DFT results

B1 AlN, under biaxial strain of -2.4% in the (001) plane
functional: r2SCAN+D3(BJ)-ATM
static dielectric constant κ: 18
measured: unstrained AlN (wurtzite, P63mc): static permittivity = 8.5 (300 K)

ZrAgZn (space group P-6m2)
functional: GGA-PBEsol
room-temperature resistivity: 37 micro-ohm cm

Cu3NbS3Se (space group R3m, no. 160)
functional: PET-MAD-S 1.6 (machine-learned potential)
lowest Γ-point phonon frequency excluding acoustic modes (imaginary reported as negative): 78.72 1/cm
directionally averaged lattice thermal conductivity κL at 300 K: 4.327 W/m-K
basal-plane (⊥ c) lattice thermal conductivity at T = 300 K: 3.926 W/m-K
lattice contribution to the c-axis thermal conductivity at 300 K: 5.130 W/m-K
isotopically pure lattice thermal conductivity κ_pure at 300 K, averaged over x, y and z: 4.360 W/m-K

Sr6SnSiO2 (space group Fm-3m, no. 225)
functional: PBEsol+D3(BJ)
remark: doubtful: the cell and its end members may not have kept one structure
mixing energy relative to Sr3SnO and Sr3SiO in the Pm-3m structure: 4.393 meV per atom

PdNi2Al (space group P4/mmm, no. 123), under an applied pressure of 5 GPa
functional: HSE
volume per atom: 12 Å³ per atom

Y2ZrN3 (space group P-3m1, no. 164)
functional: DFT-LDA
E_form: -2.2 eV/atom

SrMgTl2 (space group Fm-3m, no. 225)
functional: GGA-PBEsol
volume per atom: 27 Å³ per atom

Sn3SeS5 (space group P3m1, no. 156), under biaxial strain of -0.75% in the (0001) plane
functional: HSE06+D3(BJ)
calculated Eg^dir: 2.152 eV
E(ε) − E(0): 1.330 meV per atom
average of the two in-plane principal stresses (tension taken as positive): -1.298 GPa

InAl4P5 (space group R3m, no. 160)
functional: PBEsol+D3
calculated band gap Eg: 1.0 eV

Ba2CaB2Te2Se4 (space group P-1)
functional: r²SCAN
E_form: -1.2 eV/atom

In4AsPBi2 (space group I-4, no. 82), under biaxial strain of +0.75% in the (001) plane
functional: GGA-PBEsol
E(ε) − E(0): 0.636 meV per atom
average of the two in-plane principal stresses (tension taken as positive): 0.424 GPa

SrMg2P2 (space group P-3m1, no. 164), uniaxial strain ε = +0.8% along [0001]
functional: r²SCAN
remark: without LO-TO splitting
highest-frequency Γ mode without LO–TO splitting: 313 1/cm

YNiCdSi2 (space group I-4m2, no. 119)
functional: GGA-PBEsol
K0: 117 GPa

Ba2MgS3 (space group Immm, no. 71)
functional: r²SCAN
volume per atom: 28 Å³ per atom

GaSbNP (space group P3m1), on the lattice of GaAlNP
functional: AM05
DOS near EF (about ±0.2 eV): 0.256 states/eV per atom

SrTl (space group Pm-3m)
functional: DFT-LDA
DOS near EF (about ±0.2 eV): 0.546 states/eV per atom
average band velocity magnitude at EF: 7.781 10⁵ m/s

Li2GaBO4 (space group I-4)
functional: GGA-PBEsol
electron band mass: 0.54 m0

MgPb3Se3Te (space group R3m, no. 160)
functional: r²SCAN
remark: without LO-TO splitting
highest-frequency Γ mode without LO–TO splitting: 280 1/cm

half-Heusler TiCoSb
functional: sX-LDA
calculated Eg^dir: 1.870 eV

CaLiZrIn (space group F-43m)
functional: SevenNet-l3i5 (machine-learned potential)
remark: without LO-TO splitting
highest-frequency Γ mode without LO–TO splitting: 233 1/cm

Sc2InN3 (space group Immm)
functional: MS0
volume per atom: 12 Å³ per atom

InAl2B2N5 (space group Imm2, no. 44)
functional: MACE-MPA-0+D3(BJ) (machine-learned potential)
remark: without LO-TO splitting
highest-frequency Γ mode without LO–TO splitting: 886 1/cm

4H hexagonal Ag, uniaxial strain ε = +1.2% along [11-20]
functional: HISS
calculated band gap Eg: 0.0 eV
measured: unstrained Ag (phase not stated): band gap = 0 eV (a metal, no gap)

BaMg3La2 (space group P4/mmm, no. 123)
functional: r²SCAN
E_form: -0.1 eV/atom

LuIr (space group P6_3/mmc, no. 194), uniaxial strain ε = +2.4% along [0001]
functional: HSE12s
calculated band gap Eg: 0.0 eV

ZrTiRu2N4 (space group Pmmm, no. 47)
functional: AM05
remark: doubtful: it includes the strain energy of another functional's geometry
E_form: -0.8 eV/atom

TaAu4 (space group I4/m)
functional: PET-OMat-S (machine-learned potential)
lowest Γ-point phonon frequency excluding acoustic modes (imaginary reported as negative): 65.44 1/cm

Hf4W (space group I4/m, no. 87)
functional: r²SCAN
DOS near EF (about ±0.2 eV): 1.162 states/eV per atom

NiSi2 (space group Fm-3m, no. 225), +2.25% biaxial strain parallel to (110), zero out-of-plane strain
functional: MACE-MPA-0 (machine-learned potential)
E(ε) − E(0): 13.58 meV per atom
average of the two in-plane principal stresses (tension taken as positive): 6.691 GPa

MgCd4ZnSe6 (space group P3m1, no. 156)
functional: GGA-PBEsol
E_form: -0.7 eV/atom

Zr2W3N5 (space group P-6m2, no. 187)
functional: GGA-PBEsol
elastic tensor component C33: 640.6 GPa
elastic tensor component C44: 157.4 GPa
Poisson's ratio (Hill): 0.262
vL (polycrystal): 6.794 km s⁻¹
transverse sound velocity vt of the polycrystalline aggregate: 3.858 km s⁻¹
Debye temperature derived from elastic moduli: 578.2 K

CsBe4P3 (space group P4/mmm, no. 123)
functional: DFT-LDA
hole conductivity effective mass (directional harmonic mean): 0.277 m0